{"formula": "Mn3SnC", "sg": "Pm-3m", "case": "(310) surface", "xc": "r2SCAN meta-GGA", "surface energy σ [J/m^2]": 1.47}
{"formula": "ordered TaGa2.5Al0.5 (100)", "sg": "P21, No. 4", "xc": "the study of adsorption in HSE06+D4 (starting from r2SCAN+rVV10's structures)", "HSE06+D4 adsorption energy of carbon [eV]": 2.70}
{"formula": "BaZnO2", "sg": "P3121", "case": "(01-12) surface", "xc": "r2SCAN meta-GGA", "remark": "on (01−12), C next to Ba, H to Ba and O", "E_a(CH4(g) dissociative adsorption, r2SCAN) [eV]": 0.78, "activation barrier E_a for CH4(ads) dissociation calculated with the r2SCAN functional [eV]": 0.95, "r2SCAN TS energy for CH4 dissociation relative to the gas-phase molecule and clean surface [eV]": 0.78}
{"formula": "stannite CZSiS", "xc": "r2SCAN meta-GGA", "shear modulus G [GPa]": 39, "elastic modulus (E) [GPa]": 101}
{"formula": "Cu3Ga4Se8", "sg": "P-4, No. 81", "xc": "r2SCAN+rVV10", "mass density [g cm⁻³]": 5.48, "decomposition energy ΔE_d (compound minus competing phases) [meV/atom]": 8, "crystal binding energy relative to isolated atoms [eV per atom]": 3.63, "Fermi-level density of states [per eV per atom]": 0.44}
{"formula": "Th3HfO8", "sg": "P21/c, No. 14", "xc": "HSE06 hybrid DFT", "calculated smallest valence-to-conduction band separation at the same k-point [eV]": 6.20, "calculated E_g (with SOC) [eV]": 6.06}
{"formula": "Mn15FeV4N20", "sg": "P4/m, No. 83", "xc": "r2SCAN meta-GGA", "largest atom-resolved magnetic moment [Bohr magnetons]": 3.52, "volume magnetization μ_0M [T]": 0.25, "modulus of the electron spin polarization P(E_F) [%]": 13, "min(E_non-FM) − E_FM [meV per magnetic atom]": -102}
{"formula": "Be2GaGe2N5", "sg": "P21, No. 4", "xc": "r2SCAN meta-GGA", "net magnetic moment μ [Bohr magnetons per atom]": 0.00}
{"formula": "CaNi8Zn4 (101)", "sg": "I4/mmm, No. 139", "case": "treated as non-magnetic", "xc": "r2SCAN meta-GGA", "surface energy σ [J/m^2]": 1.68}
{"formula": "NaAl5ON5H", "sg": "C2/m", "case": "(100) surface", "xc": "r2SCAN meta-GGA", "surface energy σ [J/m^2]": 0.18}
{"formula": "Ir9Si10", "sg": "P21/m", "xc": "DFT (PBEsol)", "V/N [A^3/atom]": 14.7}
{"formula": "CsNb5W4Si18N36", "sg": "P-6, No. 174", "xc": "r2SCAN meta-GGA", "shear modulus G [GPa]": 43, "elastic modulus (E) [GPa]": 107}
{"formula": "Sr3Sn2Se5", "sg": "C2/m", "xc": "HSE06 hybrid DFT", "calculated VBM–CBM gap [eV]": 2.17}
{"formula": "Tc3P", "sg": "C2/m", "case": "(001) surface, slab: large", "xc": "r2SCAN meta-GGA", "N adsorption energy (r2SCAN) [eV]": -0.71, "O adsorption energy (r2SCAN) [eV]": -0.50, "r2SCAN adsorption energy of N relative to that of O [eV]": -0.21}
{"formula": "KNa2Y3Hg4", "sg": "P4/nmm, No. 129", "xc": "r2SCAN+rVV10", "V/N [A^3/atom]": 31.6}
{"formula": "ordered Ga0.5Al0.5IrTe4", "sg": "Cm, No. 8", "xc": "r2SCAN+D4", "incompressibility [GPa]": 39}
{"formula": "KScZr2O2N2", "sg": "R-3m", "xc": "r2SCAN meta-GGA", "net magnetic moment μ [Bohr magnetons per atom]": 0.00}
{"formula": "Cs3Ta2As4O12Cl", "sg": "R-3, No. 148", "xc": "r2SCAN meta-GGA", "V/N [A^3/atom]": 20.8}
{"formula": "BiTeI (bismuth tellurium iodide)", "sg": "P3m1, No. 156", "xc": "r2SCAN+D4", "layer exfoliation energy [meV/Å²]": 12.4}
{"formula": "Al5Si4C4N5", "sg": "P3m1, No. 156", "xc": "G0W0 with the Bethe-Salpeter equation (from r2SCAN)", "lowest direct exciton energy (G0W0+BSE) [eV]": 2.55, "calculated binding energy of the exciton associated with the optical gap [eV]": 0.21}
{"formula": "Y7V8O24", "sg": "P1, No. 1", "xc": "HSE06 hybrid DFT", "calculated VBM–CBM gap [eV]": 1.41}
{"formula": "YAlGeO5", "sg": "Pbam", "xc": "r2SCAN meta-GGA", "calculated VBM–CBM gap [eV]": 4.83}
{"formula": "Sr2PtH2", "sg": "Pnma, No. 62", "case": "treated as non-magnetic", "xc": "r2SCAN meta-GGA", "formation energy [eV per atom]": -0.61}
{"formula": "AlSb (aluminium antimonide)", "sg": "Pbam, No. 55", "xc": "HSE06 hybrid DFT", "calculated smallest valence-to-conduction band separation at the same k-point [eV]": 1.63, "calculated E_g (with SOC) [eV]": 1.36, "observed": "AlSb (F-43m): band gap 1.65 eV (indirect); AlSb (phase not stated): smallest direct gap 2.3 eV (0 K, at zone centre)"}